formula & symmetry & system & method & remark & result \\
\hline
LaYIn2O6 & P3m1 & at 9 GPa & rSCAN & - & hole mass (harmonic mean over directions) 3.809 m_e \\
Zr2GeO6 & Immm, orthorhombic & - & DFT-PBEsol & doubtful & hole mass (harmonic mean over directions) 1.062 m_e \\
defect chalcopyrite CdGa2Te4 & I-4 & - & DFT-PBEsol & - & hole mass (harmonic mean over directions) 0.195 m_e \\
Ga4TeSeS2 & - & sheet & DFT-r2SCAN & - & hole mass (harmonic mean over directions) 0.214 m_e \\
Li2TaNbO6 & C2 & +1% uniaxial strain along [010] & DFT-PBE & - & hole mass (harmonic mean over directions) 1.474 m_e \\
GeSb2S2Te2 & - & ultrathin sheet, biaxial in-plane strain ε = +1.6% & rVV10 & - & hole mass (harmonic mean over directions) 1.472 m_e; energy relative to the unstrained cell 3.710 meV/atom; mean in-plane stress, positive in tension 1.718 N/m \\
Sn2SSe3 & P2/m, monoclinic & +3.6% equibiaxial strain in (001), other strain components zero & optB88-vdW & doubtful: the gap is so narrow that the bands may be inverted & hole mass (harmonic mean over directions) 0.482 m_e \\
lutetium orthoaluminate & P6_3/mmc, hexagonal & - & DFT-PBE & - & hole mass (harmonic mean over directions) 1.201 m_e \\